Simulation summary

With r2SCAN, we obtain for the (118) surface of Zr5Au3 in P4/mmm a surface energy γ of 1.71 J m-2.

Calculations on the bismuth platinum oxide BiPt<sub>2</sub>O<sub>4</sub> in I4<sub>1</sub>/a with HSE06 yield a calculated band gap E<sub>g</sub> of 0.00 eV.

With r2SCAN+rVV10, we obtain for Sn5Se7 in C2/m a density ρ of 5.94 g cm⁻³, a decomposition energy ΔE<sub>d</sub> (compound minus competing phases) of 28 meV/atom, an atomization energy per atom of 3.45 eV per atom and a DOS at the Fermi level of 0.19 per eV per atom.

With r2SCAN, we obtain for the cadmium zinc oxide CdZn<sub>7</sub>O<sub>8</sub> in P3m1 a bulk modulus K of 142 GPa.

Calculations on interstitial C (C<sub>i</sub>) in yttrium zinc silicide Y<sub>4</sub>ZnSi<sub>3</sub> in Pmm2 with r2SCAN yield a binding energy of a single interstitial C atom of -0.66 eV, an effective volume of one added carbon atom of 7.8 Å^3 and a net cell magnetic moment change ΔM for one added C atom of 1.49 μ_B.

Calculations on the silver zinc aluminum selenide AgZn<sub>2</sub>AlSe<sub>4</sub> in I-4 with r2SCAN+rVV10 yield a density ρ of 5.17 g cm⁻³, a decomposition energy ΔE<sub>d</sub> (compound minus competing phases) of 20 meV/atom and an atomization energy per atom of 3.38 eV per atom.

With HSE06+D3, we obtain for InSb<sub>3</sub>S<sub>6</sub> in Cmc2<sub>1</sub> (treated as non-magnetic) an enthalpy of formation of -0.30 eV per atom.

Calculations on CsSbI<sub>4</sub> in C2/c with r2SCAN+rVV10 yield a net spin moment of 0.00 μ_B/atom.

Calculations on Ni16P32Se in R3 (no spin) with r2SCAN yield a V/N of 13.7 Å³ per atom.

Calculations on the (10-1) surface of Li6Ag5Cd in C2/m with the study of adsorption in HSE06 (starting from r2SCAN's structures) yield a S adsorption energy (HSE06) of -1.50 eV.

With r2SCAN+rVV10, we obtain for Ge<sub>4</sub>SeS<sub>3</sub> in P-1 a V/N of 21.8 Å³ per atom.

With r2SCAN, we obtain for the Ba<sub>3</sub>SrCa<sub>2</sub>W<sub>2</sub>O<sub>12</sub>(211) surface in P1 a surface energy γ of 1.15 J m-2.